Within r²SCAN, Cu3NbSe3S (space group R3m) (at 300 K) is found to have a κ_L,a of 5.1 W m-1 K-1, a κ_lat (b axis) of 5.1 W m-1 K-1 and a phonon thermal conductivity parallel to c of 5.0 W m-1 K-1.
M-yttrium orthotantalate (at T = 300 K) was studied in r²SCAN, where its κ_L,a equals 6.4 W m-1 K-1, its κ_lat (b axis) equals 4.4 W m-1 K-1 and its phonon thermal conductivity parallel to c equals 6.3 W m-1 K-1.
Sr2AlO3F (space group P4/nmm) (at 300 K) was studied in r²SCAN, where its κ_ph equals 6.7 W m-1 K-1, its κ_L (isotopically pure) equals 6.7 W m-1 K-1, its lattice thermal conductivity κ_L for 100 nm grains equals 5.1 W m-1 K-1, its phononic thermal diffusivity equals 2.6 mm²/s, its isochoric volumetric heat capacity equals 2.54 MJ/(m³ K) and its heat-capacity-weighted anharmonic linewidth-to-frequency ratio in percent equals 2.2.
La6IrO12 (space group R-3) (at 600 K) was studied in r²SCAN, where its κ_ph equals 2.2 W m-1 K-1, its κ_L (isotopically pure) equals 2.2 W m-1 K-1, its lattice thermal conductivity κ_L for 100 nm grains equals 1.8 W m-1 K-1, its phononic thermal diffusivity equals 0.91 mm²/s, its isochoric volumetric heat capacity equals 2.46 MJ/(m³ K) and its heat-capacity-weighted anharmonic linewidth-to-frequency ratio in percent equals 5.5.
BiSbTe3 (space group R3m) (at T = 600 K) was studied in r²SCAN+rVV10, where its κ_ph equals 0.77 W m-1 K-1, its κ_L (isotopically pure) equals 0.77 W m-1 K-1, its lattice thermal conductivity κ_L for 100 nm grains equals 0.64 W m-1 K-1, its phononic thermal diffusivity equals 0.63 mm²/s, its isochoric volumetric heat capacity equals 1.22 MJ/(m³ K) and its heat-capacity-weighted anharmonic linewidth-to-frequency ratio in percent equals 6.7.
Within r²SCAN+U, Mg2Mn3O8 (space group C2/m) (at T = 300 K) is found to have a κ_ph of 18 W m-1 K-1, a κ_L (isotopically pure) of 18 W m-1 K-1, a lattice thermal conductivity κ_L for 100 nm grains of 11 W m-1 K-1, a phononic thermal diffusivity of 6.3 mm²/s, an isochoric volumetric heat capacity of 2.89 MJ/(m³ K) and a heat-capacity-weighted anharmonic linewidth-to-frequency ratio in percent of 1.1.
Cu4NiSi2S7 (space group P1) (at T = 600 K) was studied in r²SCAN, where its κ_L,a equals 2.5 W m-1 K-1, its κ_lat (b axis) equals 2.3 W m-1 K-1 and its phonon thermal conductivity parallel to c equals 2.4 W m-1 K-1.
CrSbO5 (space group C2/c) (at T = 600 K) was studied in r²SCAN+U, where its κ_ph equals 4.3 W m-1 K-1, its κ_L (isotopically pure) equals 4.3 W m-1 K-1, its lattice thermal conductivity κ_L for 100 nm grains equals 3.4 W m-1 K-1, its phononic thermal diffusivity equals 1.6 mm²/s, its isochoric volumetric heat capacity equals 2.71 MJ/(m³ K) and its heat-capacity-weighted anharmonic linewidth-to-frequency ratio in percent equals 4.0.